polar orthorhombic (Pca21) HfO2 with La on 12.5% of the cation sites and Mo on 6.25% of the cation sites, stress-free, one quasi-random Hf26La4Mo2O64 cell, single domain, axis 1 the long one and 3 along the polarization as counted from fluorite | HSE (remark: not checked against measurements) | piezoelectric strain coefficient d33,f of a laterally clamped film, along c -9.66 pm/V
the reaction SiH3CH3* → CH3* + SiH3* on Si-terminated tetragonal MoSi2(112) precovered with 4.0 N(CH3)2 per nm², 1.24 nm² cell | r2SCAN+rVV10//rev-vdW-DF2 (remark: not checked against measurements; an adsorbed state may be short-lived) | energy change of the surface reaction, each species adsorbed on its own -0.30 eV
ZrO2 in the polar orthorhombic Pca2_1 phase, clamped to the polar phase's (101) plane at +1% biaxial strain, in its own lowest orientation | LDA (remark: not checked against measurements) | ΔE relative to the polar Pca2_1 film 0.0 meV per formula unit
gaseous Ru(CO)4(PH3), name: tetracarbonyl(phosphine)ruthenium | G0W0@ωB97X-D3(BJ)//ωB97X-D3(BJ) (remark: not checked against measurements) | ionization energy of occupied level 7, counted from the highest, degenerate levels grouped 14.4 eV | ionization energy of occupied level 8, counted from the highest, degenerate levels grouped 14.7 eV | ionization energy of occupied level 9, counted from the highest, degenerate levels grouped 14.7 eV | ionization energy of occupied level 10, counted from the highest, degenerate levels grouped 15.3 eV | ionization energy of occupied level 11, counted from the highest, degenerate levels grouped 15.6 eV | ionization energy of occupied level 12, counted from the highest, degenerate levels grouped 16.1 eV
diamond (carbon), substitutional S impurity complexed with a substitutional S impurity (S_C–S_C), charge -1, spin 1/2, about Cs symmetry, nucleus: C with 3 C at 1.50 to 1.52 Å and 1 S at 1.78 Å, 1.78 Å from the atom with the most spin, mean of 2 alike | HSE | principal ¹³C hyperfine coupling constant of smallest magnitude 16.0 MHz | middle principal component of the carbon-13 HFC tensor (ordered by magnitude) 17.1 MHz | A(¹³C) principal value (largest in magnitude) 27.2 MHz | core spin-polarisation contribution to the ¹³C Fermi contact term -2.54 MHz
wurtzite GaN (space group P63mc), Sr on Ga's site, charge 0, spin 1/2, about Cs symmetry, nucleus: Ga with 4 N at 1.94 to 2.00 Å, 4.94 Å from the atom with the most spin | DD-PBE0 on HSE06 geometries (remark: the isotropic part lacks core polarization) | Fermi contact term for ⁶⁹Ga -4.89 MHz | anisotropic part (A∥ − a_iso)/2 of the ⁶⁹Ga hyperfine interaction 0.17 MHz
HfF4(100), ligand transfer F* + Ga(CH3)3 → CH3* + GaF(CH3)2, which hands CH3 to a top Hf atom (originally bonded to 6 F), 1.52 nm² cell | HSE06-D3(BJ)//r2SCAN+rVV10 (remark: r2SCAN+rVV10 missed its lab check on barriers; a lower path may exist; a more strongly bound state lies off this path) | overall activation barrier including product desorption (maximum energy increase from any state to a subsequent one) 1.91 eV
reaction Mo((CH3)3CN)2Cl2* → Mo((CH3)3CN)2Cl* + Cl* on Mo(110) precovered with 5.7 CH3 per nm², 1.75 nm² cell | RPBE//rev-vdW-DF2 (remark: the saddle has no imaginary mode on a rigid slab; the clean surface's value is doubtful) | change in transition-state energy from the clean surface, with both energies relative to the gas 3.45 eV
a 2-atom Fe cluster on bare RuO2(110), lowest form found, unreacted with the surface | r2SCAN+rVV10 (remark: this method missed its lab check; the slab's magnetism may be an artefact) | Eb = [n E_adatom/slab − E_cluster/slab − (n − 1) E_slab]/n 0.06 eV | adatom detachment energy (one atom, final state an isolated adatom) 0.12 eV | formation energy per atom with respect to bulk metal 0.67 eV | cluster binding energy per atom with respect to atoms in vacuum (> 0 if bound) 4.21 eV
monoclinic hafnium dioxide, Ti-on-Hf substitution complexed with a Ca-on-Hf substitution (Ti_Hf–Ca_Hf), in its lowest form at each charge | HSE (remark: the pair may not be bound; not checked against measurements) | relaxation volume at charge -3, Fermi level at the top of the valence band 8.9 Å³ | defect relaxation volume in charge state -3 at EF = E_CBM 8.8 Å³
pre-reactive complex in the gas-phase insertion reaction of MoBr4 with SiH2 to give Mo(SiH2Br)Br3, triplet | ωB97X-D3(BJ) | r_Mo–Br (bond cleaved in the reaction) 2.46 Å | Mayer bond order (MBO) of the Mo–Br bond cleaved during the reaction 0.80 | Mo-Si internuclear distance for the bond formed in going from reactants to products 3.04 Å | Mayer bond order of the new Mo–Si bond made by the reaction 0.29 | Si-Br internuclear distance for the bond formed in going from reactants to products 2.48 Å | Mayer bond order of the new Si–Br bond made by the reaction 0.62
F_O in amorphous In-Ga-Zn-O (In:Ga:Zn = 1:2:1), at an O site originally bonded to Ga at 1.95 Å, Ga at 1.98 Å, Zn at 2.03 Å, In at 2.16 Å | HISS (remark: a learned potential made the glass; not checked against measurements; one site in one model; one of its charges may have a lower form; the ion has left its site, so it's more like an interstitial near a neutral vacancy) | E_CBM - E(-1/+1) -0.61 eV
polar orthorhombic HfO2 (space group Pca2_1) with 6.25% of the cations replaced by Al and 6.25% by Nb, clamped to the polar phase's (001) plane at 0% biaxial strain, in its own lowest orientation, one quasi-random Hf28Al2Nb2O64 cell | r²SCAN (remark: not checked against measurements) | ΔE relative to the polar Pca2_1 film 0.0 meV per formula unit
amorphous multicomponent oxide with In, Ga and Zn cations in a mole ratio of 1:3:2, In atom (bonded to 6 O; 3.98 Å from the defect) at an O vacancy with one H 3.6 Å away (charge -1; as H on metal; the missing O was bonded to 1 Ga and 3 Zn; the metals nearest to the vacant site are Zn at 1.2 Å, Ga at 1.6 Å, Zn at 2.4 Å, Ga at 3.0 Å and Ga at 3.5 Å) | LAK on r2SCAN geometries (remark: such values missed their lab check, which had only other elements; a learned potential made the glass; metals trap two of the electrons, and in HSE06 such forms are almost never as stable as charge +1) | ¹¹⁵In nuclear quadrupole coupling constant (C_Q) -340 MHz
Si(111), with one OH on each top Si atom, gain peak (mostly the antisymmetric deformation of CH3 bonded to Si) in the infrared difference spectrum (after less before, reacting groups only, field normal to the surface, 20 cm-1 line width) of the step O-H* + SiMe3(NMe2) → O-SiMe3* + HNMe2, 1.2 nm² cell | r2SCAN+rVV10 (remark: not checked against measurements; an idealized termination; the product may have lower forms) | IR intensity gained per cell (single-line equivalent at equal height) 8.1 km/mol
nitrided Si(001)/SiO2 stack, Si atom (bonded to 1 N at 1.85 Å and 3 Si at 2.33 to 2.45 Å; bonded to the added N; 2.4 Å into the Si from the interface) at a Si dangling bond (backed by three Si) with N in place of the Si (charge 0; 1.8 Å into the Si from the interface) in a stack | PBEsol ΔSCF on HSE06 geometries (remark: atoms' shifts narrowly missed their lab check; one small model of the interface; the frozen core made Si's shifts 12% too large in test molecules) | ΔEB(Si 2p) relative to the same atom in the defect-free system 0.87 eV | Si 2p ΔBE, initial-state part (with defect minus without, same atom) 0.89 eV | final-state (screening) contribution to the Si 2p binding energy shift relative to the same atom in the defect-free structure -0.02 eV
beta-gallia, Li-on-Ga substitution complexed with a Cl-on-O substitution (Li_Ga–Cl_O), charge 0, spin 1/2, on the Ga site with 4 O at a mean 1.84 Å and the O site with 3 Ga at a mean 1.91 Å, about C1 symmetry, nucleus: Ga with 4 O at 1.82 to 1.89 Å, 1.89 Å from the atom with the most spin | DD-PBE0 on HSE06 geometries | e²qQ/h for ⁶⁹Ga -24.6 MHz | spin density integrated over the atom's Voronoi cell -0.006 electrons
homogeneous gas reaction in which IrH3F3 and AlH3 swap ligands to yield IrH4F2 and AlH2F | ωB97M-V//ωB97X-D3(BJ) (remark: not checked against measurements; the saddle lies below the separated products; a species has a lower, rearranged form; strong spin-orbit coupling is left out; a species is a high-lying quartet, not what would really form) | Δ‡H at 298 K (quartet path, vs. separated reactants) -264.0 kJ mol⁻¹
vacant O site in amorphous In–Ga–Zn oxide (In:Ga:Zn = 2:3:1), 174-atom sample no. 4 | HSE06 (relaxed in HSE06) + transition-state theory with r2SCAN prefactors (remark: a learned potential made the glass; not checked against measurements; corrected for the glass's own relaxation) | log₁₀(D / cm² s⁻¹) at 100 °C for EF = E_CBM, including trapping at q = 0 -17.2 | log₁₀(D / cm² s⁻¹) at 200 °C for EF = E_CBM, including trapping at q = 0 -13.8 | log₁₀(D / cm² s⁻¹) at 300 °C for EF = E_CBM, including trapping at q = 0 -11.6 | log₁₀(D / cm² s⁻¹) at 400 °C for EF = E_CBM, including trapping at q = 0 -10.0
reconstructed bare β-Si3N4(0001), one impact of a neutral 50 eV Ar atom, incident at 75° from the normal, on a line that passes 0.98 Å from N at the top and 1.38 Å from Si 0.6 Å below the top, slab at 0 K, depths below the host's highest atom, negative above it | r2SCAN molecular dynamics (remark: one trajectory, not a mean) | projectile dNN (t = 25.9 fs) 2.69 Å | projectile dNN (t = 30.1 fs) 2.59 Å | projectile dNN (t = 53.9 fs) 1.63 Å | projectile dNN (t = 75 fs) 2.36 Å | projectile dNN (t = 99.2 fs) 3.12 Å | projectile dNN (t = 128.1 fs) 3.92 Å
bixbyite indium sesquioxide (space group Ia-3), Pd-on-In substitution (Pd_In), on the In site with 6 O neighbours at a mean 2.18 Å, net spin 0 μB at charge +1 and 1 μB at charge 0 | HSE (remark: from an extrapolated curve; such values missed their lab check) | ΔE_rel at q = 0, initial geometry q = +1 1.20 eV | mean number of phonons emitted (Huang–Rhys factor) on relaxing in charge state 0 from the charge +1 geometry 29
interstitial-type O defect near the boundary of non-crystalline Al2O3 on non-crystalline SiO2, 5.5 Å into the amorphous SiO2 from interface 1, bonded to 2 Si at charge +1, bonded to 2 Si at charge -2 | HSE (remark: one site in one model; a metastable level; includes a wider rearrangement of the stack; the defect moves or rebonds away from this site; not converged with the cell's size; its depth differs with its charge; this method missed its lab check) | thermodynamic transition level ε(-1/-2) relative to the valence band maximum of amorphous SiO2 1.41 eV | (-1/-2) charge transition level below the CBM of amorphous SiO2 6.06 eV
cubic AlOs (space group Pm-3m), Co diffusion via vacancies, on Os's site, paired with a vacancy of Os, rich limits set by the pure elements or spontaneous vacancies, ignoring other compounds | PBEsol on r2SCAN geometries (remark: the same calculation in r2SCAN missed its lab check; an upper bound; diffusion in real samples may be far faster) | activation energy of diffusion with equilibrium vacancies, Os-rich 4.27 eV | activation energy of diffusion with equilibrium vacancies, Al-rich 3.56 eV
amorphous In-Zn mixed oxide with a molar In-to-Zn ratio of 1:2, O atom (bonded to 3 In and 1 Zn; to 2 In and 2 Zn without the defect; 2.03 Å from the defect) at an O vacancy (charge 0; the missing O was bonded to 1 In and 3 Zn; nearest metals Zn at 1.6 Å, In at 1.6 Å, Zn at 2.2 Å, Zn at 2.8 Å and In at 3.3 Å) | LAK on r2SCAN geometries (remark: such values missed their lab check; a learned potential made the glass; it may ionize in a larger cell; the sign means little, as η is near 1) | ¹⁷O C_Q 2.30 MHz